TPSS gives BaSr₂Zr₂SnO₉ in Cmmm (remark: doubtful: it includes the strain energy of another functional's geometry) a mixing energy relative to Ba₃Zr₂SnO₉ and Sr₃Zr₂SnO₉ in the Cmmm structure of 0.697 meV per atom.